Simulation summary

We ran r2SCAN on EuSi$_2$O$_2$N$_2$ (#36) and found that its density is 5.20 g/cm^3 and its E$_{coh}$ is 6.05 eV atom⁻¹.

We ran r2SCAN on NaIn2Sb (P212121) and found that its density is 5.15 g/cm^3, its ΔE vs. competing phases is 3 meV/atom and its E$_{coh}$ is 2.41 eV atom⁻¹.

We ran r2SCAN on La$_9$Ni$_2$Sb$_3$As$_6$ (#166) (spin-unpolarized) and found that its density is 6.36 g/cm^3, its E$_{coh}$ is 5.02 eV atom⁻¹ and its density of states at the Fermi level is 0.15 per eV per atom.

We ran r2SCAN+rVV10 on Nb4Ru2C (P4/mmm) and found that its density is 9.26 g/cm^3, its E$_{coh}$ is 7.21 eV atom⁻¹ and its density of states at the Fermi level is 0.62 per eV per atom.

When CuMgVO$_4$ (#63) is calculated with r2SCAN, the density is 4.39 g/cm^3, the ΔE vs. competing phases is 17 meV/atom and the E$_{coh}$ is 5.37 eV atom⁻¹.

We ran PBE on CsB$_2$F$_7$ (#113) and found that its density is 2.62 g/cm^3, its ΔE vs. competing phases is 4 meV/atom and its E$_{coh}$ is 5.08 eV atom⁻¹.

We ran PBEsol on Co2 Na1 O4 (P2₁/m) and found that its density is 4.55 g/cm^3 and its density of states at the Fermi level is 0.74 per eV per atom.

When LiCoWCl$_6$ (#150) is calculated with r2SCAN+U+rVV10, the density is 4.09 g/cm^3 and the ΔE vs. competing phases is 44 meV/atom.

We ran r2SCAN on LaMgNi8B2 (P6/mmm) and found that its density is 7.50 g/cm^3, its ΔE vs. competing phases is -14 meV/atom, its E$_{coh}$ is 4.94 eV atom⁻¹ and its density of states at the Fermi level is 0.27 per eV per atom.

When EuF$_2$ (#186) is calculated with r2SCAN, the density is 6.59 g/cm^3, the ΔE vs. competing phases is 89 meV/atom and the E$_{coh}$ is 5.31 eV atom⁻¹. As measured, EuF2 (cubic, Fm-3m) has a density of 6.5 g/cm³.

When Sc2Pt3Ge2 (Pbam) is calculated with r2SCAN, the density is 11.60 g/cm^3, the ΔE vs. competing phases is -2 meV/atom, the E$_{coh}$ is 5.79 eV atom⁻¹ and the density of states at the Fermi level is 0.23 per eV per atom.

When half-Heusler DyPdSb is calculated with PBE, the density is 9.04 g/cm^3 and the ΔE vs. competing phases is -153 meV/atom.

We ran r2SCAN on CoRh$_2$Ir$_2$ (#139) and found that its density is 16.12 g/cm^3, its ΔE vs. competing phases is 47 meV/atom, its E$_{coh}$ is 5.95 eV atom⁻¹ and its density of states at the Fermi level is 1.14 per eV per atom.

We ran PBE on Ti$_2$OsCu$_2$ (#139) and found that its density is 9.80 g/cm^3, its ΔE vs. competing phases is 2 meV/atom, its E$_{coh}$ is 5.56 eV atom⁻¹ and its density of states at the Fermi level is 0.61 per eV per atom.

We ran r2SCAN+U on double perovskite Ba$_2$NiOsO$_6$ and found that its density is 7.88 g/cm^3, its ΔE vs. competing phases is -23 meV/atom and its density of states at the Fermi level is 0.60 per eV per atom.

When Co$_4$OCl$_6$ (#216) is calculated with r2SCAN+U, the density is 3.01 g/cm^3.